{"compound": "Cu2O(100) with 5.6 bridging OH per nm² (a model of copper's native oxide), carrying the product of O-H* + MoCl5 → O-MoCl4* + HCl", "system": "reaction MoCl4* + H2 → MoHCl3* + HCl, 1.43 nm² cell, gas at 10 Pa", "method": "transition-state theory on HSE06-D3(BJ)//r2SCAN+rVV10", "remark": "not checked against measurements; a lower path may exist; its electronic state is in doubt", "log10 of the net rate per site in s⁻¹ at 150 °C, ignoring competing reactions": -10.7, "log10 of the net rate per site in s⁻¹ at 250 °C, ignoring competing reactions": -8.1, "log10 of the net rate per site in s⁻¹ at 350 °C, ignoring competing reactions": -6.4, "log10 of the net rate per site in s⁻¹ at 450 °C, ignoring competing reactions": -5.2}